First-principles data

Ge3Si3N8 (C2), Al substituting for Si (site 1 of 2), 1 in 6 by PBE0 -> theoretical largest gap near EF 3.772 eV, theoretical HOMO-LUMO energy gap ΔEHL 0.000 eV, net spin magnetisation per cell 1 Bohr magnetons, maximum spin magnetic moment on a single atom 0.087 Bohr magnetons
W2MoS6, Bi atom occupying a W lattice site (Bi_W) (site 1 of 2) in a sheet, doped with 16.7% bismuth by GGA-PBEsol (remark: doubtful: the moment doesn't fit the electron count, so bands are partly filled on this k-mesh) -> theoretical largest gap near EF 0.316 eV, theoretical HOMO-LUMO energy gap ΔEHL 0.000 eV
β-Si3N4 by PBE+D4 -> theoretical largest gap near EF 4.311 eV, theoretical HOMO-LUMO energy gap ΔEHL 4.311 eV; vs measured: Si3N4 (amorphous): band gap = 5.0 eV (approximate value)
zinc blende ZnS, Cu atom occupying a Zn lattice site (Cu_Zn), doped with 12.5% copper by PBE+D3(BJ) (remark: doubtful: a missing or small moment may come from starting with too little spin, or none) -> theoretical largest gap near EF 1.857 eV; vs measured: undoped ZnS (zincblende, F-43m): band gap = 3.68 eV (300 K)
cristobalite-type BPO4 (#82) by HSE06@PBE -> theoretical largest gap near EF 9.416 eV, theoretical HOMO-LUMO energy gap ΔEHL 9.416 eV
ZnInAlO4 (#160) by GGA-PBE -> theoretical largest gap near EF 1.763 eV, theoretical HOMO-LUMO energy gap ΔEHL 1.763 eV
Zn4SSe2Te (#25) by GGA-PBEsol -> theoretical largest gap near EF 1.012 eV, theoretical HOMO-LUMO energy gap ΔEHL 1.012 eV
AlP (#119), (001) biaxial strain, ε∥ = -0.8% by revPBE+D3(BJ) -> theoretical largest gap near EF 1.722 eV, theoretical HOMO-LUMO energy gap ΔEHL 1.722 eV; vs measured: unstrained AlP (F-43m): band gap = 2.52 eV